Calculated properties

## slab model of the antipolar orthorhombic Pbca HfO₂ (211) surface (free-standing, 3 cation layers), 10.0 x 5.2 x 5.0 Å reference cell for hkl, uncovered surfaces
r2SCAN+rVV10 results
remark: not checked against measurements
average Bader charge per cation in cation layer 1 from each surface, both sides averaged: 2.63 e
average Bader charge per cation in cation layer 2 from each surface, both sides averaged: 2.66 e

## free-standing (101) slab of polar orthorhombic (Pca21) Hf₀.₅Zr₀.₅O₂ with 8 cation layers, polarization along the c axis, alternating Hf/Zr layers, per 37 Å² surface cell: 2 adsorbed H₂O per side, 1 H⁺ moved from the positive to the negative side
r2SCAN+rVV10 results
remark: not checked against measurements
mean cation q_Bader (cation layer 1 from the +P face): 2.64 e
mean cation q_Bader (cation layer 2 from the +P face): 2.67 e
mean cation q_Bader (cation layer 3 from the +P face): 2.67 e
mean cation q_Bader (cation layer 4 from the +P face): 2.67 e
mean cation q_Bader (cation layer 5 from the +P face): 2.67 e
mean cation q_Bader (cation layer 6 from the +P face): 2.67 e

## free-standing (010) slab of monoclinic (P21/c) ZrO₂ with 6 cation layers, F substituted for O at 2 F per O, 1 O replaced per 27 Å² on each face
r2SCAN+rVV10 results
remark: not checked against measurements
average Bader charge per cation in cation layer 1 from each surface, both sides averaged: 2.69 e
average Bader charge per cation in cation layer 2 from each surface, both sides averaged: 2.67 e
average Bader charge per cation in cation layer 3 from each surface, both sides averaged: 2.67 e